Calculated properties

* gas-phase reaction Hf(NHMe)4 → HfH(NHMe)3 + HN=CH2: CCSD(T)//PBE0-D3(BJ) (remark: not checked against measurements) enthalpy change of the reaction at 298 K 202.1 kJ mol⁻¹
* the gas-phase reaction Ru(C2H5)Cp(CO)2 → Ru(C2H5)Cp(CO) + CO: PBE0-D3(BJ) (remark: the same calculation in ωB97M-V missed its lab check) molar reaction enthalpy at 298 K 159.7 kJ mol⁻¹, entropy of reaction at 298 K and 1 bar 150 J/(mol K)